r²SCAN+rVV10//rev-vdW-DF2 run on Langmuir–Hinshelwood step MoOCl₄* + B* → MoOCl₃* + BCl* on the (110) surface of Mo precovered with 23.2 B per nm², 1.12 nm² cell (remark: the same calculation in rev-vdW-DF2 missed its lab check on clean surfaces' barriers; an adsorbed state may be short-lived; the barrier may be too high, as the path starts above the reactants' lowest state; DFT didn't follow the whole path) finished: activation energy relative to the separately adsorbed reactants = 1.33 eV
optB88-vdW//rev-vdW-DF2 run on step in which adsorbed CH₂CCH₂ and adsorbed O react to give adsorbed CH₂CCH and adsorbed OH on Ru(10-11) (remark: the same calculation in rev-vdW-DF2 missed its lab check) finished: activation energy relative to the separately adsorbed reactants = 1.21 eV